First-principles data

Formula	Space group	experiment	Functional	Static permittivity
paracelsian (BaAl<sub>2</sub>Si<sub>2</sub>O<sub>8</sub>)	-	BaAl2Si2O8 (celsian, C2/c): static permittivity 6.5 (ceramic)	DFT (r2SCAN)	6
orthorhombic Tl<sub>2</sub>P<sub>2</sub>S<sub>6</sub>	Immm	-	r2SCAN+rVV10	17